DFT results

[GGA-PBEsol] CrLiSe2(11-20) surface in R-3m, 11.0-Å-thick slab: work function = 4.61 eV
[r²SCAN] FeTiSi(010) surface in Pnma, 5.8-Å-thick slab: work function = 4.64 eV
[GGA-PBEsol] CuTeSe(001) surface in P213, 9.4-Å-thick slab: work function = 4.98 eV
[r²SCAN] Mo2Nb2TaSi10(010) surface in Fmmm, 8.0-Å-thick slab: work function = 4.34 eV
[HSE06] SnTaSSe3, 2D sheet (remark: doubtful): work function = 5.26 eV
[r²SCAN] Ag5Cu in Cm, (010) surface, 7.1 Å film: work function = 4.14 eV
[GGA-PBEsol] Pd3Rh2, (0001)-cut slab, parent-cubic {111} orientation, with a thickness of about 11 Å: work function = 5.42 eV
[GGA-PBEsol] In4IrSc5(110) surface in P4/mmm, 4.5-Å-thick slab: work function = 3.81 eV
[HSE06] Sc5Sb4S(001) surface in I4/mmm, 14.2-Å-thick slab (remark: doubtful): work function = 3.95 eV
[r²SCAN] PdCoLaSb2(110) surface in P4/nmm, 6.8-Å-thick slab: work function = 4.02 eV
[r²SCAN+SOC] Ir3PtAl4 in P4/mmm, (110) surface, 6.2 Å film: work function = 5.02 eV
[rMS-RPBEl] Ti2AgAl3 in P3m1, (11-20) surface, 8.7 Å film: work function = 3.60 eV
[HSE06] LaRhSb2, (100) film, about 13 Å thick (on the ordered crystal's own axes), with Lu for the outermost La: work function = 4.13 eV
[BEEF-vdW] MoW5V6(001) surface in Immm, 19.3-Å-thick slab: work function = 4.95 eV
[N12] CaRuCuSi2 in I-4m2, (100) surface, 11.9 Å film: work function = 3.67 eV
[r²SCAN+SOC] Zr4C3P(11-20) surface in R-3m, 6.7-Å-thick slab: work function = 3.30 eV